DFT results

alpha-cristobalite SiO$_2$ (101) surface carrying 4.9 × 10¹⁴ single silanols/cm², band of the bend of CH bonded to two C and Ru (mixed with the C-C stretch of CH bonded to two C and Ru; the 3rd highest in wavenumber of 5 such; 2 modes per cell) at the reacting site before the step O-Ru(C5H5)* + H2O + H2O → O-Ru(OH)* + CpH + H2O (earlier: RuCp2 binds at O-H and loses Cp as CpH), supercell cross-section 1.6 nm²
functional: PBEsol
remark: such values missed their lab check in r2SCAN+rVV10
intensity-weighted ⟨ν̃_harm⟩: 1024 cm-1

the gas-phase abstraction Ru(cod)(CO)3 + O → Ru(cyclo[CH2CH2CHCHCH2CHCHCH])(CO)3 + OH, cod: 1,5-cyclooctadiene
functional: ωB97X-D3(BJ)
entropy of activation at 298 K and 1 bar relative to the separated reactants on the triplet path: -110.9 J/(mol K)
zero-point vibrational energy (ZPVE) contribution to the enthalpy of activation from the isolated reactants on the triplet surface: -15.5 kJ mol⁻¹

reaction Rh(C2H4)2(Cp)* → Rh(cyclo[CCHCHCHCH])(C2H4)2* + H* on Rh(211) precovered with 7.9 O per nm², cell cross-section 1.78 nm^2
functional: rev-vdW-DF2
remark: this method missed its lab check on clean surfaces' barriers; the barrier may be too high, as the path starts above the reactants' lowest state; the clean surface was searched harder than the layer; the clean surface's value is doubtful
ΔΔE_TS (covered − clean, each vs. gas phase): 2.51 eV

C3≡Si• dangling bond near the Al$_2$O$_3$/4H-SiC(0001) interface, 0.8 Å into the 4H-SiC from interface 1, the Si face, (0001), of 4H-SiC against Al2O3, total charge 0, reaction: Si• + HCl → Si-Cl + H
functional: HISS
remark: one path at one site in one model; the start was held apart, and is no minimum; a doubtful saddle; no saddle lies above both ends; not checked against measurements
barrier for the forward reaction: 0.00 eV